Calculated properties

- the aqueous cleavage of the Si-H bond of SiH(NH2)2-H (a cluster model of hydrogen-rich nitride or polysilazane) by F⁻, 3 further explicit waters, etchant at 1 mol/L, an alternative to the lowest path found, associative path: ωB97M-V/SMD//B3LYP-D4 (remark: this method missed its lab check) Gibbs free energy of activation ΔG‡ at 25 °C for the greatest climb from the reactants or any previously reached minimum 98.7 kJ mol⁻¹
- SiO2 film on the Si(001) substrate in model 2, Si atom (bonded to 3 O at 1.61 to 1.65 Å and 1 Si at 2.49 Å; 1.2 Å from the defect's centre; 5.6 Å into the amorphous SiO2 from the other interface) at an O vacancy (charge 0; 5.2 Å into the amorphous SiO2 from the interface) in a stack: PBEsol ΔSCF on HSE06 geometries (remark: atoms' shifts narrowly missed their lab check; one small model of the interface; the frozen core made Si's shifts 12% too large in test molecules) E_B(Si 2p, with defect) − E_B(Si 2p, same atom without defect) -0.57 eV, initial-state Si 2p binding energy shift relative to the same atom in the defect-free structure -0.07 eV, ΔE_B^final(Si 2p), screening term only, vs. the same atom without the defect -0.50 eV
- rutile SnO2, In atom occupying a Sn lattice site (In_Sn), Q = 0, S = 1/2, point group ~Cs: r2SCAN on HSE06 geometries total indium spin population -0.01 electrons, total oxygen spin population 1.03 electrons, total tin spin population -0.03 electrons
- single platinum atom on the (10-10) face of ruthenium: RPBE (remark: the same calculation in r2SCAN+rVV10 missed its lab check on barriers; the slab's magnetism may be an artefact) hopping barrier along the easiest diffusion direction 0.403 eV, activation energy for surface diffusion by hopping, second-lowest-barrier direction 0.992 eV, energy barrier for the exchange mechanism with a surface atom 1.846 eV
- gaseous CoCp(CO)(CNMe), name: carbonyl(cyclopentadienyl)(methyl isocyanide)cobalt: G0W0@ωB97X-D3(BJ)//ωB97X-D3(BJ) (remark: not checked against measurements) IE of occupied level 25, numbered from the top with degenerate levels merged 33.5 eV
- SiHCl2 adsorbed on Si-terminated TaSi2(10-12) precovered with 17.7 Ta per nm², 1.53 nm² cell: optB88-vdW//rev-vdW-DF2 (remark: the same calculation in rev-vdW-DF2 missed its lab check on clean surfaces; an adsorbed state may be short-lived; the layer has a lower arrangement that the search missed) formation energy w.r.t. HCl(g) + SiH4(g) + H2(g) -4.07 eV
- La2O3(0001) (hexagonal phase, clean surface), surface O atom (bonded to O and 3 La; 1.4 Å below the adsorbate-free surface's top heavy atom) beside reacted ClF3 (split into ClF (on La) and 2 × F (on La)), adsorbed at an areal density of 0.83/nm²: HSE06 ΔSCF on r2SCAN+rVV10 geometries (remark: its lab check passed, but had no case like this; other products may be lower; a little less sure, as it converged slowly) binding energy E_b of the oxygen 1s level with respect to the vacuum level of the surface without adsorbates (calibrated to one measured line) 536.25 eV
- CH3CH2CH2* dissociation to CH3CHCH2* + H* at the (100) surface of rhodium: RPBE//rev-vdW-DF2 (remark: not checked against measurements) reaction energy relative to isolated adsorbed species, without coadsorbate interactions -0.25 eV
- initially bare Si(111), with adatoms and rest atoms (2×2), after adsorbing 10.4 F per nm², 1.53 nm² cell: RPBE//r2SCAN+rVV10 (remark: a rebuilt layer, which a real surface needn't reach; r2SCAN+rVV10 missed its lab check on level shifts) surface-modification-induced change in vacuum level relative to the electrostatic potential at the slab center 1.48 eV
- polar orthorhombic (Pca21) ZrO2 with Ge on 3.12% of the cation sites and Ti on 3.12% of the cation sites, no applied stress, Zr30GeTiO64 quasirandom supercell (one configuration), homogeneous reversal via polar-spacer layer interchange: r2SCAN meta-GGA (remark: not checked against measurements) polarization switching barrier 21.9 meV per formula unit, energy difference between the reversed and initial states at fixed dopant positions 0.2 meV per formula unit, switched charge density along c divided by two (P_s) 44.5 μC cm⁻²
- the reaction NiCp2* + H* → Ni(Cp)* + CpH* on Al-terminated Ni2Al3(10-11): harmonic transition-state theory on RPBE//rev-vdW-DF2 (remark: the path may rise further; only an estimate, as no saddle converged) log10 of the forward reaction rate per site in s⁻¹ at unit coverages and 200 °C -8.1, log10 of the forward reaction rate per site in s⁻¹ at unit coverages and 300 °C -4.3, log10 of the forward reaction rate per site in s⁻¹ at unit coverages and 400 °C -1.7, 300 °C reverse rate constant per site at unit coverages, log10(k/s⁻¹) -25.5
- amorphous 1:2:1 indium-gallium-zinc oxide, Ga atom (bonded to 4 O; 3.71 Å from the defect) at interstitial H (charge -1; as a hydroxyl; nearest metals In at 2.5 Å, Zn at 2.6 Å, In at 2.7 Å, In at 2.7 Å and Zn at 2.8 Å): LAK on r2SCAN geometries (remark: such values missed their lab check; a learned potential made the glass; it may ionize in a larger cell; metals trap two of the electrons, and in HSE06 such forms are almost never as stable as charge +1; includes a lasting rearrangement of the glass) NQCC C_Q for Ga-71 21.5 MHz
- H3PO4 attack on a Zr(OH)3-OZr(OH)3 cluster representing ZrO2 with Zr–O bond rupture in aqueous medium, 3 added explicit waters, c(etchant) = 1 mol/L, via initial addition of the new group to the metal: LC-ωPBE-D3(BJ)/SMD//B3LYP-D4 (remark: this method missed its lab check; the metal has fewer neighbors than in many solids, so may react far more easily than its film; the metal may hold too few waters; ωB97M-V's barriers on metals are below measured ones; forms with a further bridge, which can be much lower, were left out) ΔG‡ at 25 °C (maximum rise in G from the reactants or any prior on- or off-path minimum) 55.0 kJ mol⁻¹, log10 of the pseudo-first-order Eyring rate constant per bond in s⁻¹ at 25 °C and 1 mol/L etchant 3.2
- aq. Br2 oxidation of Cd(OH)(H2O)2-TeH (Cd-Te bond, CdTe cluster model), stepwise oxidation mechanism, 3 additional explicit waters, etchant concentration 1 mol/L: ωB97M-V/SMD//B3LYP-D4 (remark: this method missed its lab check; a structure keeps a stray imaginary mode; includes the metal's uptake of water; the metal may hold too few waters) ΔG of the reactant complex vs. separated reactants (25 °C) 11.0 kJ mol⁻¹, Gibbs energy of the first intermediate relative to the separated reactants, with the bond whole and no new group other than water on the metal, 25 °C -84.1 kJ mol⁻¹, Gibbs energy of the second intermediate relative to the separated reactants, with the bond intact and no new group other than water on the metal after the oxidant has split, 25 °C -129.2 kJ mol⁻¹, Gibbs energy of the third intermediate relative to the separated reactants (with the bond whole and no new group other than water on the metal after the oxidant has split, 25 °C) -155.9 kJ/mol, Gibbs free energy of the product complex relative to the separated reactants at 25 °C -199.8 kJ mol⁻¹
- amorphous InGaZnO4 with 6.9 OH per nm², band of the bend of OH bonded to Ga and In (one mode per cell) at the reacting site after the step O-HfCl3* + H2O → O-HfCl2(OH)* + HCl (earlier: HfCl4 binds at O-H and loses Cl as HCl), 1.2 nm² cell: DFT (PBEsol) (remark: not checked against measurements; one small patch, and a learned potential made the glass; other bonds also changed, which the equation doesn't show; the product may have lower forms; rough, from few k-points) infrared band strength per cell, summed over the two in-plane axes 89 km/mol
- gas-phase reaction Hf(N(CH3)2)3Cp + Si(NH2)4 → Hf(N(CH3)2)2(NH2)Cp + Si(NH2)3(N(CH3)2), second reactant: a molecular model of an amino group; surface modeled: silicon nitride: ωB97X-D3(BJ) Hf–N internuclear separation for the new bond in the first-listed product 2.07 Å, Mayer bond order between the newly bonded Hf and N atoms in the first product 1.12, Hirshfeld charge of Hf in the first product 0.62 e, Si–N internuclear separation for the new bond in the second-listed product 1.72 Å, Mayer bond order of the new Si-N bond in the second product 1.11, Hirshfeld atomic charge of Si in the second reaction product 0.47 e
- InP(110) surface carrying 12.2 adsorbed iodine atoms per nm², with no adsorbates beforehand, removal of one surface atom as PI3(g), lateral cell area of 1.47 nm²: HSE06//r2SCAN+rVV10 (remark: not checked against measurements; a lower structure may exist; a rebuilt layer, which a real surface needn't reach; an upper bound) lowest-energy removal cost among the sites examined, any ligands taken off the surface 0.45 eV
- rutile TiO2 in P4_2/mnm, Ag atom occupying a Ti lattice site (Ag_Ti), charge -2, spin 1/2, about C2h symmetry, nucleus: O with 2 Ti at 1.87 to 1.92 Å and 1 Ag at 2.10 Å, 2.1 Å from the atom with the most spin, mean of 2 alike: r2SCAN on HSE06 geometries C_Q(¹⁷O) -3.77 MHz, spin density integrated over the atom's Voronoi cell 0.142 electrons
- amorphous 3:1:1 indium-gallium-zinc oxide, In atom (neighbours O at 2.16, 2.22, 2.29, 2.30 and 2.36 Å; H at 1.80 Å; nearest metal In at 3.29 Å; 1.8 Å from the defect) at interstitial H (charge -1; as H on metal; nearest metals In at 1.8 Å, In at 2.2 Å, In at 2.8 Å, Ga at 3.6 Å and In at 3.6 Å): r2SCAN ΔSCF (remark: not checked against measurements; a learned potential made the glass; the structure isn't a minimum in HSE06; usually not the lowest form at this charge; includes a lasting rearrangement of the glass; without the cell's charged background, about 0.2 eV higher per unit of positive charge) core-electron binding energy shift ΔCEBE of In 3d from the In mean in the defect-free film 0.04 eV
- ordered Hf0.5Zr0.5O2 in Pc, O–Si defect pair (O_i–Si_Hf), polar orthorhombic phase, Hf and Zr in alternate (001) planes, charge +1, spin 1/2, about C1 symmetry, nucleus: O with 1 Si at 1.88 Å, 1 Hf at 2.09 Å and 1 Zr at 2.19 Å, 2.43 Å from the atom with the most spin: r2SCAN on HSE06 geometries (remark: this charge is never the stable one; in a test radical the isotropic part was over 25% off the all-electron value) a_iso(¹⁷O) -4.06 MHz, anisotropic part b of the ¹⁷O hyperfine interaction (A∥ = a_iso + 2b) -6.78 MHz
- monoclinic HfO2, Nb–Ba defect pair (Nb_Hf–Ba_Hf), global-minimum configuration found for each charge state: DD-r2SCAN (remark: not checked against measurements) V_rel (q = -1, E_F = VBM) 16.2 Å3, ΔV_rel (q = -1, E_F = E_C) 14.9 Å3, slope of defect formation energy vs. (001) biaxial tensile strain, charge state -1, Fermi level at VBM -362 meV/%, strain derivative of the defect formation energy under uniaxial tension along [100], charge state -1, Fermi level at the VBM -154 meV/%
- surface step Ti(CH2)(ads) → Ti(ads) + CH2(ads) on Ti5Si3(0001) with mixed Si/Ti termination: r2SCAN+rVV10//rev-vdW-DF2 (remark: this method puts whole depositions too far uphill; run without spin, with rev-vdW-DF2's change with spin added; the program warned about an electronic state) reaction energy relative to isolated adsorbed species, without coadsorbate interactions -0.24 eV
- sphalerite-type CdTe, Ti interstitial (Ti_i): DD-RSH-CAM (remark: a lower state may be missing; spin-orbit coupling matters here, and is left out; less sure for a partly filled d or f shell; this method missed its lab check) (2+/1+) defect level above the top of the valence band 1.63 eV, (2+/1+) defect level below the bottom of the conduction band 0.33 eV
- alpha-Al2O3 in R-3c, Rh interstitial (Rh_i), charge +2, spin 1/2, about Ci symmetry, nucleus: Al with 6 O at 1.80 to 2.10 Å, 2.86 Å from the atom with the most spin, mean of 2 alike: HSE06 hybrid DFT quadrupole coupling constant C_Q(²⁷Al) 2.74 MHz, asymmetry of the EFG tensor 0.73, spin density integrated over the atom's Voronoi cell -0.002 electrons, l = 1 component of the spin population in the atom's PAW sphere -0.001 electrons
- isolated Ti adatom at the A-type step (square microfacet) of Au(111): DFT (PBEsol) (remark: the same calculation in r2SCAN+rVV10 missed its lab check on barriers; the adatom is metastable, as it's lower once it enters or rearranges the surface; it may sink or react before it hops) hop barrier on the terrace at the top of the step 0.066 eV, hopping activation energy along the base of the step 0.629 eV, activation energy for hopping down over the step edge, starting at the upper edge 0.697 eV, E_ES (hopping), descent saddle relative to terrace saddle 0.631 eV
- the gas-phase protolysis NbF5 + CH3CH2OH → Nb(CH3CH2O)F4 + HF: CCSD(T)//ωB97X-D3(BJ) (remark: the same calculation in ωB97M-V missed its lab check on transition metals' reaction enthalpies) ΔH of reaction at 298 K -9.4 kJ mol⁻¹
- α-cristobalite SiO2(101) with 4.9 single silanols per nm², band of the Si-O stretch of OH bonded to Si (mixed with the motion of the slab's own bonds; the higher in wavenumber of 2 such; 2 modes per cell) at the reacting site after the step O-SiMe3* + SiH2Cl2 → O-SiH2Cl* + SiMe3Cl (earlier: SiMe3(NMe2) binds at O-H and loses NMe2 as HNMe2), 1.6 nm² cell: rev-vdW-DF2 (remark: such values missed their lab check in r2SCAN+rVV10; the product may have lower forms) intensity-weighted centroid of the harmonic frequencies 934 cm-1
- the reaction Zr(C2H4)I3* → ZrI3* + C2H4* on Al-terminated D023-ZrAl3(110): harmonic transition-state theory on RPBE//rev-vdW-DF2 (remark: no saddle was found on the path) 200 °C forward rate constant, log10(k/s⁻¹) 8.7, 300 °C forward rate constant, log10(k/s⁻¹) 9.6, 400 °C forward rate constant, log10(k/s⁻¹) 10.3, 300 °C reverse rate constant per site at unit coverages, log10(k/s⁻¹) 9.6
- non-crystalline Ga-Zn oxide of metal composition Ga:Zn = 5:1, Ga atom (bonded to 4 O; 3.81 Å from the defect) at interstitial H (charge -1; as H on metal; nearest metals Zn at 1.7 Å, Ga at 1.7 Å, Zn at 2.8 Å, Ga at 3.1 Å and Ga at 3.1 Å): r2SCAN meta-GGA (remark: such values missed their lab check; a learned potential made the glass; usually not the lowest form at this charge) NQCC C_Q for Ga-71 -17.4 MHz, asymmetry η_Q of the quadrupole coupling tensor 0.69
- amorphous 2:1:3 indium-gallium-zinc oxide, O atom (bonded to 1 In and 3 Zn; 3.22 Å from the defect) at interstitial H (charge -1; as H on metal; nearest metals Zn at 1.7 Å, Zn at 1.7 Å, Zn at 2.6 Å, Zn at 2.7 Å and Zn at 3.0 Å): r2SCAN meta-GGA (remark: such values missed their lab check; a learned potential made the glass; usually not the lowest form at this charge; includes a lasting rearrangement of the glass) NQCC C_Q for ¹⁷O -1.33 MHz, asymmetry η_Q of the quadrupole coupling tensor 0.28
- reactant adduct in the vapor-phase ligand-exchange step RuH2Cl2 + AlH3 → RuH3Cl + AlH2Cl, total spin 1: ωB97X-D3(BJ) Ru–Cl distance (bond broken in the reaction) 2.22 Å, Ru-Cl Mayer bond order (bond broken by the reaction) 1.02, Al–H distance (bond broken in the reaction) 1.79 Å, Al-H Mayer bond order (bond broken by the reaction) 0.47, d(Ru–H) for the bond formed by the reaction 1.73 Å, Mayer bond order (MBO) of the Ru–H bond created during the reaction 0.47
- aqueous cleavage of the Si-C bond of SiH-CH2 at a corner of the cage Si4(CH2)6, whose other corners bear H (a cluster model of SiC) by HF, microsolvated by 3 additional H2O, c(etchant) = 1 mol/L, direct path without an adduct: ωB97M-V/C-PCM//B3LYP-D4 (remark: this method missed its lab check; the change with temperature is unreliable) log10 of the pseudo-first-order Eyring rate constant per bond in s⁻¹ at 80 °C and 1 mol/L etchant -18.4